Simulation summary

With MACE-MPA-0 (machine-learned potential), we obtain for NaFe2O3 (P-3m1) (+1.5% [1-100] uniaxial strain, lateral dimensions fixed) (remark: not the ground state) an E_strain of 1.612 meV per atom and an axial stress under uniaxial loading (tensile positive) of 3.060 GPa.